Calculated properties

Crystal; Symmetry; System; Method; Result
(100) HfMoN2 surface; Pnma; 13.6-Å-thick slab; BLYP; DOS near E_F (about ±0.2 eV) 0.348 states/eV per atom
C15 Cr2Ta; -; Ir substituting for Cr, substituted fraction x = 1/16; r2SCAN meta-GGA; "unit cell dimension a 6.915 Å; average bond length at the dopant site (6 nearest neighbors) 2.525 Å; atomic volume change ΔΩ/Ω_0 0.926 %"
ZrAuIn; P63/mmc; (11-20) surface, 7.2 Å film; HSE06 hybrid DFT; workfunction 4.3 eV
AgBaMg; Pnma; -; MACE-MPA-0 (machine-learned potential); lowest optical phonon frequency at Γ (imaginary shown as negative) 37.11 cm-1
(100) tetragonal perovskite cesium strontium chloride surface; -; 11.6-Å-thick slab; PBEsol+D4+SOC; calculated smallest valence-to-conduction band gap at the same k-point 4.759 eV
ZrNb3N4; P-6m2; neutral Zr-on-Nb antisite (site 1 of 2), 32-atom cell; HSE06 hybrid DFT; DOS near E_F (about ±0.4 eV) 0.184 states/eV per atom
As5BGa4; I-4; Se substituting for As (next to 4 Ga), substituted fraction x = 1/15; HSE06 hybrid DFT; "calculated largest spacing between adjacent energy levels near the Fermi level 1.631 eV; calculated highest occupied to lowest unoccupied eigenvalue gap 0.000 eV"
Cd6Se5Te; P31m; -; HSE06 hybrid DFT; calculated smallest valence-to-conduction band gap at the same k-point 1.498 eV
C2Nb2TiW; Pm; -; r2SCAN meta-GGA; DOS near E_F (about ±0.4 eV) 0.451 states/eV per atom
Al2Pt5Zn; Cmmm; neutral Al antisite on the Zn site, 32-atom supercell, elemental reference states; PET-OMAD-S (machine-learned potential); formation energy E_f -1.1 eV
Ir3Mg2Sb; -; (10-10)-oriented film, ~8 Å thick, indexed on the ordered crystal's axes; BEEF-vdW; DOS near E_F (about ±0.2 eV) 0.660 states/eV per atom
Au2BaCa; Fm-3m; neutral Ca antisite on the Au site, 32-atom supercell, elemental reference states; PET-MAD-S 1.6 (machine-learned potential); formation energy E_f 1.8 eV